According to rev-vdW-DF2//r2SCAN+rVV10, initially bare α-quartz SiO2(0001), closed by siloxane bridges, after replacing 2.8 O per nm² by S (1.44 nm² cell) has a surface-modification-induced change in vacuum level relative to the electrostatic potential at the slab center of -0.13 eV.
According to HSE06 on r2SCAN geometries, an O atom (bonded to 1 In, 1 Ga and 2 Zn; 3.23 Å from the defect) at interstitial H (charge -1; as a hydroxyl; nearest metals In at 2.6 Å, In at 2.6 Å, Zn at 2.8 Å, In at 2.9 Å and Zn at 3.1 Å) in amorphous In-Ga-Zn oxide (In:Ga:Zn = 2:1:2) (remark: such values missed their lab check; a learned potential made the glass; it may ionize in a larger cell; metals trap two of the electrons, and in HSE06 such forms are almost never as stable as charge +1) has a ¹⁷O QCC (C_Q) of 2.44 MHz.
At the PBEsol on rescaled r2SCAN geometries level, a freestanding 3.03 nm (10-10) film of WC (tungsten carbide) [P-6m2] (24 atomic layers, unlike faces with the top one C-terminated, 300 K, current along [1-210]) (remark: not checked against measurements; functionals differ widely on its moments) shows a width-normalised Sharvin conductance GSh/W of 18.1 G₀/nm, a conductance per unit cross-section in the ballistic limit of 0.464 ×10¹⁵ S/m², a bulk-normalized ballistic conductance per area of 1.53 and a CRTA conductivity divided by the bulk value at identical τ of 1.53.
At the r2SCAN-D4/SMD//B3LYP-D4 level, the aqueous cleavage of the Si-O bond of SiF3-OSi(NH2)3 (a cluster model of silicon oxynitride) by water (helped by H3PO4) (3 further explicit waters, etchant at 1 mol/L, associative path) (remark: this method missed its lab check; another of the molecules may react from a side branch more easily) shows a Gibbs free energy of activation ΔG‡ at 25 °C for the greatest climb from the reactants or any previously reached minimum (whether or not on the path) of 35.3 kJ mol⁻¹ and a common logarithm of the transition-state theory (TST) rate per bond per second in 1 molar etchant at 25 °C of 6.6.
At the RPBE//rev-vdW-DF2 level, the reaction CH2CCHCCH* → CH2CCHCC* + H* on Sc/Si-terminated ScSi(010) (axes c < a < b) shows an activation energy from the adsorbed reactant of 1.51 eV and a transition-state energy referenced to the vapor-phase reactant of -0.79 eV.
According to ωB97M-V/C-PCM//B3LYP-D4, the aqueous cleavage of the Si-O bond of Si(OSiH3)(OH)2-OSiH3 (a cluster model of SiO2) by HF2⁻ (6 further explicit waters, etchant at 1 mol/L, associative path) (remark: this method missed its lab check) has a Gibbs free energy of activation ΔG‡ at 25 °C for the greatest climb from the reactants or any previously reached minimum of 51.7 kJ mol⁻¹ and a common logarithm of the transition-state theory (TST) rate per bond per second in 1 molar etchant at 25 °C of 3.7.
At the RPBE at r2SCAN's lattice level, the (C_Al + F_O) complex in corundum (alumina) (charge +3, C1 symmetry, local vibrational mode: the 3rd highest of 3, mostly of atoms other than the defect's C and F) (remark: its lab check passed, but had no case like this) shows a harm. freq. of 1027 cm-1.
At the HSE06-D3(BJ)//r2SCAN+rVV10 level, the ligand transfer F* + SiF2Cl2 → Cl* + SiF3Cl, which hands Cl to a top La atom (originally bonded to 9 F) on LaF₃(0001) facet (1.33 nm² cell) (remark: r2SCAN+rVV10 missed its lab check on barriers; a higher saddle may lie on the way; other bonds change too) shows a ΔE‡ relative to the adsorbed state of 0.40 eV.
At the hybrid DFT (HSE06) level, an O vacancy with added 2 F near the interface of amorphous La2O3 on amorphous SiO2 (1.8 Å into the amorphous La2O3 from interface 1) (remark: one site in one model; includes a wider rearrangement of the stack; involves a charge at which the stack's own anions bond to each other; this method missed its lab check) shows a trap energy ET − EV for the +2/0 transition, with respect to the a-La₂O₃ valence band of 1.66 eV.
According to r2SCAN+rVV10, a top Hf atom (originally bonded to 6 F; already out on the surface, 6.3 Å from its lattice site) carrying 2 OiPr (the surface has 2 F fewer) on fluorinated monoclinic HfO2(-111), with 18.3 F per nm² (in a rebuilt form of the surface, 1.31 nm² cell) (remark: includes a rearrangement of the surface; the surface has many rebuilt forms, and lower ones may exist; the surface is metastable, as it has a lower form) has an atomic charge of Hf from Bader analysis of 2.76 e, a summed ligand Bader charge of -1.13 e, an outward relaxation of the Hf atom of -1.26 Å, a shortest Hf–surface bond length of 2.11 Å and a Nb(Hf–surface), remaining of 3.
According to rev-vdW-DF2, SiH₃N(CH₃)₂ on C₆H₆-precovered (1.8 nm⁻²) Si-terminated tetragonal MoSi₂(112) (1.65 nm² cell) (remark: this method missed its lab check on clean surfaces; an adsorbed state may be short-lived; the clean surface's cell may differ in width) has an adsorption energy difference from the bare surface (positive if weaker) of 0.50 eV.
According to DFT (PBEsol), the Co solute atom at the (111) surface of Rh (rhodium) [Fm-3m] (unreconstructed, with the B step (close-packed, with a triangular microfacet), on the vicinal (332) surface with terraces 12.3 Å wide, one Co per 8.0 Å of step, with Co as an adatom on the terrace, in an fcc hollow) has a μ(Co) of 2.0 μ_B.
At the PBE0-D3(BJ)/SMD//B3LYP-D4 with no outer waters level, the aqueous equilibrium [WO(OH)3(H2O)2] + C2H5NO2 ⇌ [WO(C2H4NO2)(OH)2(H2O)] + 2 H2O (ligand, in any protonation state: glycinate) (remark: not checked against measurements, and ωB97M-V/SMD's mean absolute error on binding constants is 9.3 log units) shows a logarithm of the equilibrium constant (log_10 K) at 25 °C of 6.4.
At the r2SCAN-D4//ωB97X-D3(BJ) (ωB97X-V for some structures) level, the pre-reactive complex for the protonolysis reaction RuOF₄ + H₂O₂ → RuO(OOH)F₃ + HF in the gas phase (singlet) (remark: not checked against measurements) shows a H_rel (298 K, separated reactants as zero) of -54.9 kJ mol⁻¹.
According to DFT (r2SCAN), a Zn atom (bonded to 5 O; 3.39 Å from the defect) at an O vacancy (charge 0; the missing O was bonded to 3 In; nearest metals In at 1.8 Å, In at 2.0 Å, In at 2.5 Å, Zn at 3.4 Å and Ga at 3.5 Å) in amorphous In-Ga-Zn oxide (In:Ga:Zn = 2:3:1) (remark: such values missed their lab check; a learned potential made the glass; the sign means little, as η is near 1) has a ⁶⁷Zn quadrupole coupling C_Q (eQV_zz/h) of -12.1 MHz and an asymmetry parameter of the nuclear quadrupole interaction of 0.92.
At the HISS level, a-La₂O₃/a-HfO₂ interface with a nearby oxygen vacancy (2.3 Å into the amorphous La2O3 from interface 1, at a site bonded to 4 La) (remark: one site in one model; includes a wider rearrangement of the stack; the same calculation in HSE06 missed its lab check) shows an effective correlation energy U for defect charge q = 0 of 0.29 eV.
At the hybrid DFT (HSE06) level, the (Fe_Ga + Liᵢ) complex in GaN (gallium nitride) (in its lowest form at each charge) (remark: not checked against measurements) shows a lowest eigenvalue of the elastic dipole tensor in charge state 0 (positive for lattice expansion) of 7.7 eV, a second-largest principal component of the elastic dipole tensor for charge state 0 (positive if the defect expands the lattice) of 9.1 eV and a highest principal component of the elastic dipole tensor, P_max (charge state 0, positive for expansion of the host) of 9.8 eV.
According to HSE06 ΔSCF on r2SCAN+rVV10 geometries, a C atom (in C7H19N2Sn; bonded to 3 H and N; one of 4 alike) of the adsorbed product of the step O-H* + Sn(iPr)(NMe2)3 → O-Sn(iPr)(NMe2)2* + HNMe2 on hydroxylated wurtzite ZnO(0001), with 5.6 bridging OH per nm² (coverage 0.92 per nm²) (remark: not checked against measurements; the slab has an unscreened polarization field; the product may have lower forms) has a core-level C 1s binding-energy shift (relative to C bonded to 3 H and N in gaseous Sn(iPr)(NMe2)3) of -1.90 eV.
At the DFT (r2SCAN) level, a Si dangling bond (backed by three Si, a centre of the Pb family) with added O near the interface of SiO₂ on Si(001), model 3 (0.9 Å into the Si from interface 1) (remark: one site in one model; the site was built around H, so may be tight; a lower structure may be missing; the passivant also bonds to other atoms; includes a wider rearrangement of the stack; its rebonding leaves an atom further out short of a bond; not checked against measurements) shows a passivation energy relative to O₂ molecules (negative if exothermic) with the Fermi level at Si midgap of -4.88 eV and a passivation reaction energy (negative if exothermic) from H₂O, releasing H₂, Fermi level at mid-gap of Si of -2.39 eV.
According to DD-RSH-CAM, the Rh_Mo defect in 2H-molybdenum diselenide (remark: a charge may not be stable; a further charge may be stable) has a minimum stable charge q_min of -1 e.
At the RPBE on r2SCAN geometries level, one impact of a neutral 15 eV Ar atom on initially bare Si(100), with buckled dimers (p(2×2)), after adding 13.5 F per nm² (incident along the normal, aimed at a point 0.1 Å from the highest atom, which is F, on a line that passes 0.10 Å from F 1.0 Å above the top and 1.01 Å from Si 0.2 Å below the top, slab at 0 K) (remark: not checked against measurements; one trajectory, not a mean) shows a residual energy change ΔE (relaxed slab and departed species at rest minus unperturbed slab and free projectile) of 3.64 eV.
According to PBEsol (partly with r2SCAN force constants) + T-matrix and Boltzmann transport, C on In's site in zinc-blende InP [F-43m] (charge -1, C relaxed off the site, no free-carrier scattering) (remark: the same calculation in r2SCAN missed its lab check on dopants that give free carriers; the defect's scattering is probably a little low; rough, as its electronic state depends on the k-points; the force constants are rough) has a concentration of defects at which the phonon thermal conductivity at 300 K falls by 10% of 1.7e+18 per cm³ and a concentration of defects at which the phonon thermal conductivity at 300 K falls by 50% of 2.7e+19 per cm³.
At the LAK on r2SCAN geometries level, an O atom (bonded to 4 In; 3.65 Å from the defect) at an O vacancy (charge 0; the missing O was bonded to 3 In; nearest metals In at 1.5 Å, In at 1.9 Å, In at 2.7 Å, In at 2.8 Å and Zn at 2.9 Å) in amorphous In-Zn oxide (In:Zn = 5:1) (remark: such values missed their lab check; a learned potential made the glass) shows a ¹⁷O QCC (C_Q) of 2.29 MHz.
According to r2SCAN+rVV10, the etch step *Ti + *OH + HCl(g) → *Ti-Cl + H2O(g) (HCl turning OH into H2O) on hydroxylated anatase TiO₂(001) carrying 4.7 singly coordinated OH per nm² (1.28 nm² cell) (remark: not checked against measurements; a better way to the gas may need less) has a product desorption energy of 1.64 eV.